Computed values

Task: estimate the GGA-PBEsol result for scandium niobate (ScNbO4) [Cmmm].
Answer: mean electronic dielectric constant ε_∞ 5.827 and orientationally averaged refractive index in the long-wavelength limit 2.414

Task: estimate the r²SCAN result for SnGe2N4 [P2_1/m].
Answer: mean electronic dielectric constant ε_∞ 5.190 and orientationally averaged refractive index in the long-wavelength limit 2.278

Task: estimate the PBE+D3(BJ) result for Mg4I3Br5 [Cm].
Answer: mean electronic dielectric constant ε_∞ 3.748 and orientationally averaged refractive index in the long-wavelength limit 1.936

Q: What does GGA-PBEsol give for the magnesium cadmium zinc telluride MgCd2ZnTe4 [I-4] (remark: doubtful)?
A: The mean electronic dielectric constant ε_∞ is 7.905 and the orientationally averaged refractive index in the long-wavelength limit is 2.812.

Q: What does GGA-PBEsol give for the aluminum indium nitride Al3InN4 [Pmmm]?
A: The mean electronic dielectric constant ε_∞ is 6.117.

Task: estimate the r2SCAN+D3(BJ)-ATM result for HfZrP2I2 [Pm].
Answer: mean electronic dielectric constant ε_∞ 9.380 and orientationally averaged refractive index in the long-wavelength limit 3.063

Task: estimate the GGA-PBEsol result for the magnesium zinc aluminum selenide MgZnAl4Se8 [F-43m].
Answer: mean electronic dielectric constant ε_∞ 7.660, orientationally averaged refractive index in the long-wavelength limit 2.768 and n_e − n_o 0.000

Task: estimate the r²SCAN result for Sr4Te3S [Pm-3m].
Answer: mean electronic dielectric constant ε_∞ 5.074, orientationally averaged refractive index in the long-wavelength limit 2.252 and n_e − n_o 0.000

Q: What does GGA-PBEsol give for Li4H8O4BrCl3 [Pm]?
A: The mean electronic dielectric constant ε_∞ is 2.835 and the orientationally averaged refractive index in the long-wavelength limit is 1.684.

Q: What does GGA-PBE give for CsKAgGaF6 [F-43m]?
A: The mean electronic dielectric constant ε_∞ is 2.458, the orientationally averaged refractive index in the long-wavelength limit is 1.568 and the n_e − n_o is 0.000.

Task: estimate the GGA-PBEsol result for half-Heusler TiPtGe [F-43m] (remark: doubtful).
Answer: mean electronic dielectric constant ε_∞ 19.23 and orientationally averaged refractive index in the long-wavelength limit 4.385

Task: estimate the r²SCAN result for thorium oxysulfide (ThOS) [P4/nmm].
Answer: mean electronic dielectric constant ε_∞ 6.705 and orientationally averaged refractive index in the long-wavelength limit 2.589

Task: estimate the GGA-PBEsol result for the strontium titanium zirconium oxide Sr2TiZrO6 [P4/mcc].
Answer: mean electronic dielectric constant ε_∞ 5.397

Task: estimate the GGA-PBEsol result for the copper indium gallium oxide Cu2InGaO4 [P-3m1] (remark: doubtful).
Answer: mean electronic dielectric constant ε_∞ 5.723

Q: What does PBE+D3(BJ) give for HfTiN2Cl2 [Pmm2] (remark: doubtful)?
A: The mean electronic dielectric constant ε_∞ is 6.873.

As measured, AlAs (F-43m) has an electronic permittivity of 8.2 (zinc-blende) and a refractive index of 3.2 (sphalerite, at 540 nm).
Task: estimate the GGA-PBEsol result for zincblende aluminum arsenide [F-43m].
Answer: mean electronic dielectric constant ε_∞ 9.527, orientationally averaged refractive index in the long-wavelength limit 3.087 and n_e − n_o 0.000

Q: What does r²SCAN give for ellisite (Tl3AsS3) [R3m]?
A: The mean electronic dielectric constant ε_∞ is 8.236 and the orientationally averaged refractive index in the long-wavelength limit is 2.870.

Q: What does GGA-PBEsol give for BaSrH3NO6 [P-6]?
A: The mean electronic dielectric constant ε_∞ is 2.956, the orientationally averaged refractive index in the long-wavelength limit is 1.719 and the n_e − n_o is -0.068.

Task: estimate the GGA-PBE result for SnHf2SiO8 [P2].
Answer: mean electronic dielectric constant ε_∞ 4.483 and orientationally averaged refractive index in the long-wavelength limit 2.117

Task: estimate the PBE+D2 result for the sodium lithium aluminum fluoride Na2LiAlF6 [Fm-3m].
Answer: mean electronic dielectric constant ε_∞ 1.944, orientationally averaged refractive index in the long-wavelength limit 1.394 and n_e − n_o 0.000

Task: estimate the PBE+D3(BJ) result for gallium trichloride (GaCl3) [C2/m].
Answer: mean electronic dielectric constant ε_∞ 3.498 and orientationally averaged refractive index in the long-wavelength limit 1.870

Task: estimate the LDA result for In3Al2GaN6 [P31m] (remark: doubtful).
Answer: mean electronic dielectric constant ε_∞ 6.517 and orientationally averaged refractive index in the long-wavelength limit 2.553

In experiments on TiO2 (P42/mnm), the electronic permittivity is 7.37 (rutile, weighted mean over directions) and the refractive index is 2.76 (rutile, powder).
Task: estimate the GGA-PBEsol result for rutile TiO2 [P42/mnm].
Answer: mean electronic dielectric constant ε_∞ 7.962 and orientationally averaged refractive index in the long-wavelength limit 2.822

Experimentally, ZrTiO4 (Pbcn) has a refractive index of 2.2 (film, at 500 nm).
Q: What does GGA-PBE give for zirconium titanate (ZrTiO4) [P2/c]?
A: The mean electronic dielectric constant ε_∞ is 5.436 and the orientationally averaged refractive index in the long-wavelength limit is 2.331.

Q: What does GGA-PBE give for cesium hexafluorostannate (Cs2SnF6) [P-3m1]?
A: The mean electronic dielectric constant ε_∞ is 2.197, the orientationally averaged refractive index in the long-wavelength limit is 1.482 and the n_e − n_o is -0.024.

Experiment gives InF3 (R-3c) a refractive index of 1.453 (at 589 nm, only one index listed).
Task: estimate the r²SCAN result for InF3 [R-3c].
Answer: mean electronic dielectric constant ε_∞ 2.225, orientationally averaged refractive index in the long-wavelength limit 1.492 and n_e − n_o 0.016

Q: What does GGA-PBEsol give for WTeMo2O12 [Cm] (remark: doubtful)?
A: The mean electronic dielectric constant ε_∞ is 5.967 and the orientationally averaged refractive index in the long-wavelength limit is 2.443.

Task: estimate the GGA-PBEsol result for TiSiN2O [Cc].
Answer: mean electronic dielectric constant ε_∞ 4.826

Q: What does GGA-PBE give for Li4SO [P4/mmm]?
A: The mean electronic dielectric constant ε_∞ is 3.596.

In experiments on Nb2O5 (B, C2/c), the refractive index is 2.64 (at 632.8 nm).
Task: estimate the GGA-PBE result for niobium(V) oxide (Nb2O5) [C2/m].
Answer: mean electronic dielectric constant ε_∞ 4.211 and orientationally averaged refractive index in the long-wavelength limit 2.052

Task: estimate the GGA-PBEsol result for YScP2O8 [I-4m2].
Answer: mean electronic dielectric constant ε_∞ 3.605, orientationally averaged refractive index in the long-wavelength limit 1.899 and n_e − n_o 0.134

Q: What does GGA-PBE give for the barium calcium zinc nitride BaCaZnN2 [Cmcm] (remark: doubtful)?
A: The mean electronic dielectric constant ε_∞ is 6.819 and the orientationally averaged refractive index in the long-wavelength limit is 2.611.